tetragonal IrRhLaSb2 (space group P4/nmm) was studied in r2SCAN meta-GGA, where its resistivity–mean free path product along the worst axis equals 45.6 ×10⁻¹⁶ Ω m². Ca2Ni2In (space group Cmmm) was studied in r2SCAN meta-GGA, where its mean atoms-in-molecules (AIM) charge on Ca equals 1.31 e, its mean atoms-in-molecules (AIM) charge on Ni equals -0.90 e and its mean atoms-in-molecules (AIM) charge on In equals -0.83 e. Within r2SCAN meta-GGA, tetragonal AgCu7 (space group P4/mmm) is found to have a Re εr at 633 nm wavelength of -11 and an ε″(633 nm) of 7.7. Within r2SCAN+U, monoclinic RuNiF5 (space group C2/c) is found to have a size of the Ru NMR quadrupolar coupling CQ of 140 MHz and a highest Ru NQR frequency of 40.9 MHz. orthorhombic InNi2Lu2 (space group Cmmm) was studied in r2SCAN meta-GGA, where its mean atoms-in-molecules (AIM) charge on Lu equals 1.51 e, its mean atoms-in-molecules (AIM) charge on Ni equals -1.09 e and its mean atoms-in-molecules (AIM) charge on In equals -0.84 e. Within r2SCAN+rVV10, trigonal TiTlCsCl6 (space group P312) is found to have a mh* (ab plane) of 4.6 mₑ and a hole effective mass along c of 18 mₑ. Within r2SCAN+rVV10, monoclinic ZnCsBr3 (space group C2/m) is found to have a mean atoms-in-molecules (AIM) charge on Cs of 0.86 e, a mean atoms-in-molecules (AIM) charge on Zn of 1.01 e and a mean atoms-in-molecules (AIM) charge on Br of -0.62 e. Within r2SCAN meta-GGA, tetragonal Cu3Ca5 (space group I4/mcm) is found to have a dNN(Cu–Cu) of 2.41 Å and a closest Ca–Cu contact distance of 3.07 Å. Within r2SCAN meta-GGA, tetragonal Ga3Cu4PdSr2 (space group P-4m2) is found to have a closest Cu–Ga contact distance of 2.45 Å, a closest Pd–Cu contact distance of 2.55 Å and a closest Sr–Cu contact distance of 3.23 Å. Within r2SCAN+U, monoclinic WNbCaO6 (space group Pc) is found to have a paramagnetic Curie–Weiss temperature of -15 K. tetragonal Sn5AuAs4 (space group I4/mmm) was studied in r2SCAN meta-GGA, where its λ at the reflectance dip equals 650 nm and its R_min at the reflectivity dip equals 72 %. Within r2SCAN+rVV10, monoclinic K2GeSeS2 (space group C2/m) is found to have an atomic volume of 28.4 Å³ per atom.